At the r²SCAN level, YGeSb in #63 shows a shear elastic modulus of 47.1 GPa, a Young's modulus E of 116 GPa, a Poisson's ratio of 0.24, a calculated density of 6.49 g/cc, a bulk modulus under hydrostatic loading of 72.0 GPa and a universal anisotropic index of 0.22.
According to r²SCAN+U, FeTiO4 in #119 has a mean Bader basin volume V_Bader of Fe of 6.9 Å³, a mean Bader basin volume V_Bader of Ti of 6.9 Å³ and a mean Bader basin volume V_Bader of O of 13.4 Å³.
According to r²SCAN, K7CaY2B15O30 in #155 has a convex hull distance ΔE_hull of 2 meV per atom, a cohesive energy of the solid of 6.27 eV per atom and a calculated density of 2.47 g/cc.
At the r²SCAN+rVV10 level, C18H16N4Pt in #15 shows an effective mass m_n* for electrons 22° away from [101] of 3.5 mₑ, a [10−1]-direction electron mass of 6.6 mₑ and an electron effective mass along b of 20 mₑ.